Crystal, System, Theory, Remark, Result
the reaction AlO* → Al* + O* on Mo(110), -, r2SCAN+rVV10//rev-vdW-DF2, this method puts whole depositions too far uphill, reaction energy for separately adsorbed reactants and products -0.33 eV
"AlH2(CH3)* dissociation to AlH(CH3)* + H* on the (110) face of the γ phase of TiAl, Al-terminated", -, r2SCAN+rVV10//rev-vdW-DF2, this method puts whole depositions too far uphill; the slab's lower magnetic state isn't used, reaction energy for separately adsorbed reactants and products -0.47 eV
amorphous SiO2 with one OH group to six Si (modelled as Si36O75H6), "reaction Si-OH + NH3 → Si-NH2 + H2O of one molecule with one Si-OH bond, at one 1.62 Å bond picked for a low product, with the attacked Si bonded to 4 O, and the leaving O to 1 H and 1 Si at an angle of 114° to the bond", rev-vdW-DF2 on r2SCAN+rVV10 geometries, the same calculation in r2SCAN+rVV10 missed its lab check on reaction energies; the glass is a bond-switching model, "ΔE_rxn (vs. free molecule + empty glass, by-product removed to the gas phase, negative = favourable) 0.35 eV"
clean TiN(100) surface, "reaction [C2H6N]* + Mo(PhEt)2 → [C2H6N]Mo(PhEt)* + PhEt (Mo(PhEt)2 = bis(ethylbenzene)molybdenum) at a full inhibitor layer of bis(dimethylamino)dimethylsilane (bound by SiMe2(NMe2)2 → SiC4H12N* + C2H6N*; 1.1 per nm²), less one molecule per cell,, cell footprint 1.78 nm²", rev-vdW-DF2//r2SCAN+rVV10, not checked against measurements; a structure isn't fully relaxed, ΔE_rxn (separated reactants → adsorbed products) -1.23 eV
"F atom transfer from adsorbed SiClF2 to the Si-terminated C54-TiSi2(111) surface, leaving SiClF*", -, r2SCAN+rVV10//rev-vdW-DF2, not checked against measurements, reaction energy for separately adsorbed reactants and products 0.48 eV
"unpassivated Si(100) surface, p(2×2) reconstruction with buckled dimers", "etch step CCl4(g) → CCl (on 3 Si) + 3 Cl (each on 1 Si), with the surface's Si-Si parted (CCl4 breaking its C-Cl bond), simulation cell with a 1.18 nm² cross-section parallel to the surface", rev-vdW-DF2//r2SCAN+rVV10, not checked against measurements, reaction energy relative to the separated reactants -5.68 eV
the reaction HI* → H* + I* on Al-terminated θ-CuAl2(001) precovered with 13.7 O per nm², 1.46 nm² cell, r2SCAN+rVV10//rev-vdW-DF2, not checked against measurements; the surface itself rearranges; the layer rearranges into a lower form than its reference; an adsorbed state may be short-lived; the layer has a lower arrangement that the search missed; may include a further rebuilding of the surface, reaction energy for separately adsorbed reactants and products -2.58 eV
ScCp2Cl dechlorination (ScCp2Cl* + AlH2* → ScCp2* + AlH2Cl*) over Al/Sc-terminated Al3Sc(111), -, RPBE//rev-vdW-DF2, this method puts whole depositions too far uphill, reaction energy for separately adsorbed reactants and products 0.56 eV
"hydrogenated amorphous silicon, with 10% H (modelled as H12Si108)", "reaction Si-H + HF → Si-F + H2 of one molecule with one Si-H bond, at one 1.5 Å bond picked as typical, with the attacked Si bonded to H at 1.50, Si at 2.30, Si at 2.30 and Si at 2.36 Å, and the leaving H to 1 Si", PBE0-D3(BJ) on r2SCAN+rVV10 geometries, the same calculation in r2SCAN+rVV10 missed its lab check on reaction energies; a learned potential made the glass; some cells of the glass have a lower form, "ΔE_rxn (vs. free molecule + empty glass, by-product removed to the gas phase, negative = favourable) -0.79 eV"
cyclo[C(CHC)CCHCHCH]* + O* → cyclo[C(CHC)CCCHCH]* + OH* on Ru(0001), -, rev-vdW-DF2, not checked against measurements, reaction energy for separately adsorbed reactants and products 0.76 eV
"loss of one F atom from adsorbed Al(CH3)ClF to the Al/Rh-terminated RhAl(110) surface, leaving Al(CH3)Cl* and F*", -, optB88-vdW//rev-vdW-DF2, this method puts whole depositions too far uphill, reaction energy for separately adsorbed reactants and products 0.68 eV
the reaction CH3NH* → CH3* + NH* on Si-terminated CoSi2(111), -, optB88-vdW//rev-vdW-DF2, not checked against measurements, reaction energy for separately adsorbed reactants and products 0.33 eV
amorphous AlN, "reaction Al-N + HF → Al-F + H-N of one molecule with one Al-N bond, at one 1.99 Å bond picked as typical, with the attacked Al bonded to 4 N, and the leaving N to 4 Al at angles of 102°, 103° and 126° to the bond", rev-vdW-DF2 on r2SCAN+rVV10 geometries, the same calculation in r2SCAN+rVV10 missed its lab check on reaction energies; a learned potential made the glass; other bonds change too; the search is unsure in glasses with a metal; the molecule falls apart with no barrier, "energy change on reaction, starting from the free gas and the gas-free glass (negative when favoured) -0.21 eV"
"loss of one H atom from adsorbed CH2CHC to the Ni/Si-terminated NiSi(111) surface, leaving CHCHC* and H*", -, optB88-vdW//rev-vdW-DF2, not checked against measurements, reaction energy for separately adsorbed reactants and products -0.20 eV
the reaction RhF6* + H* → RhF5* + HF* on Rh(111), -, RPBE//rev-vdW-DF2, this method puts whole depositions too far uphill, reaction energy for separately adsorbed reactants and products -0.80 eV
"Mo native oxide, modeled as a-MoO3 with 4.1 OH/nm²", "reaction butanal → butanal* (bound by its C and its O), cell footprint 1.46 nm²", HSE06-D3(BJ)//r2SCAN+rVV10, not checked against measurements; one patch of a glass that a learned potential made, ΔE_rxn (separated reactants → adsorbed products) -0.71 eV